Computed values

| Formula | Symmetry | System | Functional | Result | measured |
|---|---|---|---|---|---|
| In3B3N4As2 | Amm2, orthorhombic | keeping the Ga3B3N4As2 lattice | HSE06+D3(BJ) | calculated energy band gap 0.0 eV | - |
| Ta4Pt3 | P6/mmm, hexagonal | - | v2-sregTM | DOS within ~0.2 eV of E_F 0.592 states/eV per atom | - |
| Si2C3 | R3m, rhombohedral | under 2 GPa | PBEsol | average volume per atom 9 Å^3/atom | - |
| β-PbO2 | P4_2/mnm, tetragonal | [001], [110] shear strain component = +3% | WC | calculated energy band gap 0.0 eV | unstrained PbO2 (β, P42/mnm): optical gap = 1.7 eV |
| Al5As3Se3 | Pmm2, orthorhombic | under 1 GPa | mBJ | reciprocal of the direction-averaged inverse hole effective mass 1.040 m_e | - |
| CsMgF3 | Pm-3m, cubic | starting from the Pm-3m structure | r2SCAN+D3(BJ)-ATM | formation energy from the elements -3.5 eV/atom | - |
| CeNi | Pm-3m, cubic | - | HSE06 | formation energy from the elements -0.2 eV/atom | CeNi (Cmcm): formation enthalpy = -60.6 kJ/mol (298 K, high temperature calorimetry) |
| Ti2Mn2Ir2GaAl | P-4m2, tetragonal | - | LDA | element-resolved orbital moment for the most magnetic element 0.091 μ_B; Voigt-Reuss-Hill Poisson ratio ν_VRH 0.299; longitudinal sound speed in the polycrystalline material 5.921 km/s; speed of sound (shear waves, polycrystal) 3.168 km/s; Debye temperature from elastic wave velocities 449.1 K | - |
| Cu2FeAlO4 | P312, trigonal | - | PBEsol+DMFT | largest lasting magnetic moment of any d shell in the paramagnetic regime 4.755 μ_B; largest instantaneous d-shell magnetic moment 4.779 μ_B | - |
| Sc2SbPO6 | R3m, rhombohedral | - | SevenNet-0 (machine-learned potential) | average volume per atom 15 Å^3/atom | - |
| YGaF6 | Fm-3m, cubic | - | HSE06 | K_0 95 GPa | - |
| BaCoSn3 | I4mm, tetragonal | [110], [001] shear strain component = +1.2% | r2SCAN | DOS within ~0.2 eV of E_F 0.492 states/eV per atom; ΔE vs. the undeformed cell 0.346 meV atom⁻¹; stress in shear 0.370 GPa | - |
| NaInPH | P6_3mc, hexagonal | - | HSE06 | average volume per atom 20 Å^3/atom | - |
| Rh8Cu | I4/mmm, tetragonal | - | LDA | DOS within ~0.2 eV of E_F 1.706 states/eV per atom | - |
| TlVF8 | Amm2, orthorhombic | +2% strain along the [001] axis, no transverse cell relaxation | HSE06 | calculated energy band gap 3.1 eV | - |
| VNbCo6 | P-6m2, hexagonal | - | r2SCAN | DOS within ~0.2 eV of E_F 0.769 states/eV per atom | - |